[DFT (r2SCAN)] CuInSn [P42/mmc]: computed energy gap = 0.00 eV
[HSEsol] strontium platinum silicide Sr2Pt4Si3 [I-4m2]: computed energy gap = 0.00 eV
[WC] Cs4MgAsP [R3m]: computed energy gap = 0.51 eV
[rev-vdW-DF2] SrO4Cl2 [Ccce]: computed energy gap = 2.21 eV
[mTASK] CaNbBi2O8 [Cmmm], (010) surface, 3.6 Å film: computed energy gap = 0.00 eV
[hybrid DFT (HSE06)] MgRb2Cl2I2 [I4/mmm]: computed energy gap = 4.62 eV
[DFT (PBEsol)] Ti-Rh-Al compound TiRh2Al [I4/mmm], (100) facet, film thickness 4.1 Å: computed energy gap = 0.00 eV
[HSE06+D3(BJ)] indium lead telluride InPbTe [C2/m]: computed energy gap = 0.00 eV
[DFT (PBEsol)] Mg-Pd-Cu compound Mg3PdCu [Cmcm], (100) facet, film thickness 4.5 Å: computed energy gap = 0.00 eV
[DFT (LDA)] PbLi2GeS3Se [Cm], (010) facet, film thickness 18.4 Å: computed energy gap = 1.86 eV
[hybrid DFT (HSE06)] LaBr3, (0001) film, about 11 Å thick, with Cl for the outermost Br: computed energy gap = 4.48 eV
[BEEF-vdW] rubidium lutetium oxide RbLuO2 [P63/mmc], (11-20) facet, film thickness 8.5 Å: computed energy gap = 1.30 eV
[hybrid DFT (HSE06)] ZrPt8 [I4/mmm]: computed energy gap = 0.00 eV
[HISS] Pt-Ni compound Pt3Ni7 [Pmm2]: computed energy gap = 0.00 eV
[r²SCAN+rVV10] Sc2HfZr2Co2 [P1]: computed energy gap = 0.00 eV
[HSE12] Ga2InAs2Sb [I-4m2], (100) facet, film thickness 8.4 Å: computed energy gap = 1.46 eV